Simulation summary

PBE gives the (110) surface plane of FePt2Ni intermetallic in Pmmm, no. 47 (8.6 Å thin film) (remark: doubtful: it includes the strain energy of another functional's geometry) a surface energy of 1.63 J/m^2. PET-OMAD-S (machine-learned potential) gives the (101) surface plane of Zr2Ir intermetallic in I4/mcm, no. 140 (8.5 Å thin film) a surface energy of 1.81 J/m^2. PET-OMat-S (machine-learned potential) predicts that the (11-20) surface of Ga3Al2P2As3 in R3m (4.0 Å film) has a surface energy of 0.53 J/m^2. PET-MAD-S 1.6 (machine-learned potential) gives the (010) surface plane of TaNb5P6 (tantalum niobium phosphide) in Imm2, no. 44 (5.0 Å thin film) a surface energy of 2.75 J/m^2. MACE-MPA-0 (machine-learned potential) gives Ge5Si3C2 (11-20) in R3m, no. 160 (5.4 Å thin film) a surface energy of 0.52 J/m^2. PBEsol predicts that the (110) surface plane of Co3Pd intermetallic in Pmmm, no. 47 (6.2 Å thin film) has a surface energy of 2.14 J/m^2. Measurements on the (110) surface of GaAs (F-43m) find a surface energy of 0.76 J/m² (single crystal, (110) face, double cantilever beam). LDA predicts that the (110) surface plane of GaAs (gallium arsenide) (22.4 Å thin film) (remark: doubtful: it includes the strain energy of another functional's geometry) has a surface energy of 0.79 J/m^2. PBE+U predicts that the (100) surface plane of Mg3Zn2O5 (magnesium zinc oxide) in C2/m, no. 12 (12.9 Å thin film) (remark: doubtful: it includes the strain energy of another functional's geometry) has a surface energy of 2.55 J/m^2. PBE predicts that alpha-rhombohedral B (0001) (4.2 Å thin film) (remark: doubtful: it includes the strain energy of another functional's geometry) has a surface energy of 3.42 J/m^2. PBE predicts that the (11-20) surface of VWCN in R3m (9.0 Å film) (remark: doubtful: it includes the strain energy of another functional's geometry) has a surface energy of 2.16 J/m^2. PBE gives the (10-10) surface plane of Mo3CrN4 (molybdenum chromium nitride) in P-3m1, no. 164 (12.3 Å thin film) (remark: doubtful) a surface energy of 1.94 J/m^2. LDA predicts that Ti2CO2 (100) in I-4m2, no. 119 (8.2 Å thin film) (remark: doubtful: it includes the strain energy of another functional's geometry) has a surface energy of 1.52 J/m^2. As measured, Pb (Fm-3m) has a mean surface energy of 0.56 J/m² (generally measured just below melting point). MEAM (force field) gives hcp Pb (10-10) (17.9 Å thin film) a surface energy of 0.36 J/m^2. LDA gives fluorite-type SrCl2 (110) in Fm-3m, no. 225 (22.0 Å thin film) (remark: doubtful: it includes the strain energy of another functional's geometry) a surface energy of 0.39 J/m^2. PW91 gives delafossite PdCoO2 (11-20) (8.6 Å thin film) (remark: doubtful: it includes the strain energy of another functional's geometry) a surface energy of 1.47 J/m^2. PBEsol predicts that the (010) surface plane of HfTiN (hafnium titanium nitride) in Cmmm, no. 65 (3.7 Å thin film) has a surface energy of 2.72 J/m^2. PBEsol gives C54 TiSi2 (010) in Fddd, no. 70 (8.3 Å thin film) (remark: doubtful: it includes the strain energy of another functional's geometry) a surface energy of 2.13 J/m^2. PBEsol predicts that Cd5SeTe4 (11-20) in R3m, no. 160 (6.8 Å thin film) has a surface energy of 0.29 J/m^2. SevenNet-l3i5 (machine-learned potential) predicts that the (110) surface of GeSiO4 in C2221 (5.1 Å film) has a surface energy of 0.54 J/m^2. PET-OMAD-S (machine-learned potential) gives the (11-20) surface of Zn3SSe2 in P3m1 (6.0 Å film) a surface energy of 0.45 J/m^2. PBE+D2 predicts that the (010) surface plane of CdV2O6 (cadmium vanadium oxide) in C2/m, no. 12 (7.2 Å thin film) (remark: doubtful: it includes the strain energy of another functional's geometry) has a surface energy of 0.61 J/m^2. MACE-MPA-0 (machine-learned potential) gives the (010) surface plane of Nb2WMo2 intermetallic in Fmm2, no. 42 (4.6 Å thin film) a surface energy of 2.42 J/m^2. Experiment gives Al (Fm-3m) a mean surface energy of 1.14 J/m² (in ultra high vacuum or helium). PET-OMat-S (machine-learned potential) gives Al (001) (10.1 Å thin film) a surface energy of 0.90 J/m^2. PBE+D4 gives chalcopyrite-type CuPN2 (110) (9.3 Å thin film) (remark: doubtful: it includes the strain energy of another functional's geometry) a surface energy of 1.91 J/m^2. r²SCAN predicts that zincblende AlP (110) (3.9 Å thin film) has a surface energy of 0.82 J/m^2. EAM (force field) predicts that the (010) surface of Ta2WMo2 in Fmmm (9.1 Å film) has a surface energy of 2.19 J/m^2. Experimentally, TiO2 (rutile, P42/mnm) has a mean surface energy of 2.2 J/m² (surface enthalpy). PBE gives the (100) surface of TiO2(B) in C2/m (5.9 Å film) a surface energy of 0.37 J/m^2. LDA gives fluorite-type CoSi2 (111) (18.6 Å thin film) (remark: doubtful: it includes the strain energy of another functional's geometry) a surface energy of 1.78 J/m^2. PBE gives cubic BAs (110) (10.1 Å thin film) (remark: doubtful: it includes the strain energy of another functional's geometry) a surface energy of 1.49 J/m^2. PET-MAD-S 1.6 (machine-learned potential) gives zincblende CuBr (110) (11.8 Å thin film) (remark: doubtful: the cells may differ in a second way, such as a distortion that only some of them made, so their differences needn't come from the stated change) a surface energy of 0.03 J/m^2. Measurements on ZrO2 (monoclinic, P21/c) find a mean surface energy of 1.9 J/m² (surface enthalpy, derived from experimental data). PBE predicts that monoclinic ZrO2 (010) (7.9 Å thin film) has a surface energy of 2.19 J/m^2. PET-OMat-S (machine-learned potential) gives the (11-20) surface of Pb3S2Se in P-3m1 (6.3 Å film) a surface energy of 0.53 J/m^2.